Simulation summary

formula & case & functional & remark & min. Hf-O bond distance [Å] & largest bonded Hf–O distance [Å] & r(Hf_surf–O_ads) [Å] \\
\hline
pristine (-111) facet of m-HfO$_2$ & surface Hf atom (bonded to 6 O, and to O of the adsorbate; 1.3 Å below the adsorbate-free surface's top heavy atom) beside intact adsorbed CF3COOH, adsorption density 0.76 nm⁻² & r²SCAN+rVV10 & at best metastable, as a reacted form is lower; a bond of the surface opens & 2.02 & 2.19 & 2.24 \\